Simulation summary

1. amorphous mixed oxide of indium, gallium and zinc in the atomic proportions 1:1:2, O atom (bonded to 2 In, 1 Ga and 1 Zn; 2.87 Å from the defect) at an O vacancy with one H 2.1 Å away (charge -1; as H on metal; the missing O was bonded to 1 Ga and 3 Zn; the metals nearest to the vacant site are Ga at 1.5 Å, Zn at 1.7 Å, Zn at 1.8 Å, Zn at 2.0 Å and Zn at 3.3 Å): r²SCAN (remark: such values missed their lab check; a learned potential made the glass; it may ionize in a larger cell; metals trap two of the electrons, and in HSE06 such forms are almost never as stable as charge +1) quadrupole coupling C_Q of ¹⁷O 2.59 MHz, field-gradient asymmetry η 0.76